Computed values

Task: estimate the PET-OMat-S (machine-learned potential) result for In4AlSb5 (space group R3m, No. 160).
Answer: bulk modulus 41 GPa

Q: What does hybrid DFT (HSE06) give for a film, in (001) orientation, of Rb2CaH4 (~15 Å thick, outermost H replaced by Br)?
A: The calculated band gap is 4.80 eV.

Q: What does DFT (PBE) give for GaHg (space group P213)?
A: The lattice constant a is 5.709 Å, the density is 9.651 g/cm³, the mean distance to the nearest neighbour is 2.975 Å and the shortest distance between two atoms is 2.975 Å.

Q: What does DFT (PBEsol) give for a neutral Ga vacancy in AlGaP2 (space group P-4m2) (32-atom cell, from the pure elements)?
A: The formation energy is 4.65 eV.

Q: What does DFT (r2SCAN) give for Ga substituting for Cd (next to 4 Te) in Mg2Cd2STe3 (space group Pmm2, No. 25) (substituted fraction x = 1/8)?
A: The lattice constant a is 4.496 Å, the lattice constant b is 8.976 Å, the lattice constant c is 6.239 Å, the mean distance from the doped site to its 4 nearest neighbours is 2.753 Å and the change in volume per atom is -0.117 %.

Task: estimate the PBE0+D3(BJ) result for a sheet of HfZrS4 (space group P2/m) (3 layers).
Answer: calculated smallest direct gap 2.488 eV

Task: estimate the DFT (PBE) result for a neutral O-site vacancy (site 1 of 2) in SrCaAl2O6 (space group P4/mmm, No. 123) (30-atom cell, μ_i = μ_i(pure element)).
Answer: formation energy -0.27 eV

Q: What does DFT (PBE) give for cobalt metal(110) surface (space group Fm-3m, No. 225) (film 8.7 angstroms in thickness)?
A: The mean distance to the nearest neighbour is 2.399 Å, the distance between the film's outermost nuclei is 7.247 Å and the shortest distance between two atoms is 2.369 Å.

Q: What does SevenNet-l3i5+D3(BJ) (machine-learned potential) give for Cd substituting for Al in GaAlN2 (space group R3m, No. 160) (substituted fraction x = 1/7)?
A: The substitution energy is 5.18 eV.

Task: estimate the PBE0@PBE result for a two-dimensional structure of BaSrF2I2.
Answer: calculated band gap 6.28 eV

Task: estimate the DFT (LDA) result for a neutral C interstitial defect in laitakarite (Bi4Se3) (simulation box of 28 atoms).
Answer: calculated gap between filled and empty levels 0.000 eV

Q: What does PBE+D3 give for the (100) surface of MgCd4SSe4 (space group Imm2) (6.4 Å film)?
A: The electron affinity is 3.73 eV.

Task: estimate the SevenNet-0 (machine-learned potential) result for SrPb2F6 (space group P-3m1, No. 164).
Answer: formation energy -2.89 eV per atom

In experiments on Al0.25Ga0.75N (alloy, amorphous), the optical gap is 4.1 eV (film, from transmission cutoff near 300 nm, UV-visible transmission).
Q: What does DFT (PBE) give for Si substituting for N (site 3 of 4) in Ga3AlN4 (space group Pm, No. 6) (substituted fraction x = 1/16) (remark: doubtful: the moment doesn't fit the electron count, so bands are partly filled on this k-mesh)?
A: The calculated widest gap near the Fermi level is 0.828 eV and the calculated gap between filled and empty levels is 0.000 eV.

Task: estimate the PBEsol+D3(BJ) result for C substituting for N (next to 3 Al and 1 In) in In2GaAl3N6 (space group Cm) (1 in 18) (remark: doubtful: it includes the strain energy of another functional's geometry).
Answer: substitution energy 5.00 eV

Task: estimate the DFT (PBEsol) result for bcc gold.
Answer: lattice constant a 3.241 Å

Q: What does DFT (PBEsol) give for Al substituting for Si in Ge4Si (space group R-3m, No. 166) (substituted fraction x = 1/14) (remark: doubtful)?
A: The substitution energy is 0.13 eV.

Task: estimate the RPBE result for the (110) surface of diamond-cubic Ge (space group Fd-3m) (6.0 Å film, hydrogen-capped).
Answer: electron affinity 3.56 eV

Task: estimate the DFT (PBEsol) result for RuNi(101) surface (space group P4/mmm, No. 123) (film 4.2 angstroms in thickness) (remark: doubtful: it includes the strain energy of another functional's geometry).
Answer: surface energy 2.28 J/m²

Task: estimate the HSE06@PBE result for rutile zinc(II) fluoride(110) surface (film 13.3 angstroms in thickness).
Answer: electron affinity 4.72 eV

Q: What does DFT (PBE) give for Ga2AlP3(11-20) surface (space group P3m1, No. 156) (film 5.7 angstroms in thickness)?
A: The ionization potential is 5.49 eV.

Q: What does WC give for the (010) surface of Sc2TiSiO7 (space group Cm) (8.6 Å film)?
A: The ionization potential is 6.37 eV.

Q: What does rSCAN give for a two-dimensional structure of HfZrS2Te2?
A: The density of states within about 0.4 eV of the Fermi level is 0.143 states/eV per atom.

Task: estimate the PBE+D3(BJ) result for ZrVAs2Cl2 (space group Pm).
Answer: formation energy -0.76 eV per atom

Q: What does DFT (PBEsol) give for a film, in (10-11) orientation, of Mg3Cd (~7 Å thick, outermost Cd replaced by Au) (remark: doubtful: the k-mesh, or the interpolation on it, may be too coarse)?
A: The density of states within about 0.2 eV of the Fermi level is 0.492 states/eV per atom.

Task: estimate the DFT (r2SCAN) result for Mn substituting for Fe (12-fold site) in diiron arsenide (space group P4/nmm, No. 129) (substituted fraction x = 1/16).
Answer: density of states within about 0.4 eV of the Fermi level 0.770 states/eV per atom, spin polarisation near the Fermi level -32.14 %, net spin moment of the cell 39.83 μB and largest spin moment on one atom 2.747 μB

Q: What does DFT (PBEsol) give for MnP-type nickel monosilicide(100) surface (film 7.6 angstroms in thickness)?
A: The mean distance to the nearest neighbour is 2.263 Å, the distance between the film's outermost nuclei is 6.621 Å and the shortest distance between two atoms is 2.230 Å.

Task: estimate the DFT (PBE) result for GaAl4As5 (space group Cm).
Answer: hole mass (harmonic mean over directions) 0.211 m_e

In the lab, bulk YVO4 (I41/amd) shows a band gap of 3.7 eV (phosphor host, Eu activated).
Task: estimate the optB86b-vdW result for yttrium vanadate(100) surface (space group I41/amd, No. 141) (film 3.6 angstroms in thickness).
Answer: calculated smallest direct gap 3.509 eV

Task: estimate the DFT (LDA) result for Ir4Pt(110) surface (space group I4/m, No. 87) (film 4.3 angstroms in thickness) (remark: doubtful: it includes the strain energy of another functional's geometry).
Answer: surface energy 3.86 J/m²

Task: estimate the PET-MAD-S 1.6 (machine-learned potential) result for Sn2Ge2TeSe3 (space group Pm, No. 6) (remark: doubtful: it includes the strain energy of another functional's geometry).
Answer: formation energy -0.26 eV per atom

Q: What does BLYP give for the (100) surface of Ti2SiGe (space group Pmn21) (9.2 Å film)?
A: The surface energy is 1.17 J/m².